DFT results

orthorhombic Zr₄Ru₃Rh (space group Pmmm, No. 47), Mössbauer signal from 99Ru nuclei | r²SCAN | average isomer shift relative to Ru metal: -0.05 mm/s